Simulation summary

NbK2OBr5 [#44]
functional: r2SCAN+rVV10
E_nonpolar − E_polar: 17.0 meV atom⁻¹
polarization switching barrier: 17.0 meV atom⁻¹

LaCu2Sb2 [P4/nmm]
functional: r²SCAN
magnetic moment per atom: 0.00 μB per atom

KAsP2O8 [P-3]
functional: an independent-particle absorption spectrum (r2SCAN, shifted to HSE06's gap)
Δn at 589 nm: 0.053
refractive index at a wavelength of 589 nm: 1.65
calculated blueshift of the optical absorption onset from the electronic band gap: 0.30 eV

Sn2KI5 [#140]
functional: HSE
calculated energy band gap: 2.00 eV